Computed values

At the PBEsol on HSE06 geometries level, the (N_O–C_O) defect complex in corundum (aluminum oxide) (charge 0, spin 1/2, about C1 symmetry, nucleus: Al with 5 O at 1.86 to 2.02 Å and 1 C at 1.94 Å, 1.94 Å from the atom with the most spin) (remark: the isotropic part lacks core polarization) shows a ²⁷Al Fermi contact coupling A_iso of -22.6 MHz and a b(²⁷Al) = (A_∥ − A_iso)/2 of 1.59 MHz.
At the r²SCAN on HSE06 geometries level, the C_N defect in 2H-aluminum nitride (charge +1, spin 1, about C1 symmetry, nucleus: Al with 3 N at 1.86 to 1.89 Å and 1 C at 1.97 Å, 1.97 Å from the atom with the most spin) (remark: the isotropic part lacks core polarization) shows a ²⁷Al Fermi contact coupling A_iso of -24.1 MHz and a b(²⁷Al) = (A_∥ − A_iso)/2 of 0.86 MHz.
According to r²SCAN on HSE06 geometries, the Al_Si defect in quartz (silicon dioxide) in P3_221, No. 154 (charge +1, spin 1, about C2 symmetry, nucleus: Al with 4 O at 1.67 to 1.80 Å, part of the defect, 1.8 Å from the atom with the most spin) (remark: HSE06, which gave the structure, may spread the hole too far; the isotropic part lacks core polarization) has a ²⁷Al Fermi contact coupling A_iso of -23.4 MHz and a b(²⁷Al) = (A_∥ − A_iso)/2 of -0.41 MHz.
According to r²SCAN on HSE06 geometries, the (O_i–Al_Si) defect complex in 4H-silicon carbide (4H polytype, charge 0, spin 1/2, on the quasi-cubic site of Si, about Cs symmetry, nucleus: Al with 1 O at 1.86 Å and 4 C at 1.93 to 2.36 Å, part of the defect, 2.36 Å from the atom with the most spin) (remark: the isotropic part lacks core polarization) has a ²⁷Al Fermi contact coupling A_iso of -10.3 MHz and a b(²⁷Al) = (A_∥ − A_iso)/2 of 1.11 MHz.